Computed values

A-lanthanum oxide, aluminum dopant on a lanthanum site paired with an yttrium dopant on a lanthanum site, charge -1, spin 1/2, about Cs symmetry, nucleus: La with 7 O at 2.34 to 2.74 Å, 3.98 Å from the atom with the most spin, mean of 2 alike by HSE06 hybrid DFT (remark: the isotropic part lacks core polarization) => isotropic part of the ¹³⁹La hyperfine tensor 21.4 MHz, lanthanum-139 axial hyperfine parameter b (with A∥ = a + 2b) -0.39 MHz